Calculated properties

Li2MgCdSb2 (space group P-4m2); r²SCAN+D3(BJ); volume 24.1 Å³/atom